Crystal, Theory, Activation barrier from the adsorbed reactant [eV]
decomposition of adsorbed cyclic CH(SiCl₂)CHCHCHCH to adsorbed cyclopentadienyl and adsorbed SiCl₂ on the silicon-terminated (011) surface of PtSi (axes ordered b < a < c), RPBE//rev-vdW-DF2, 1.31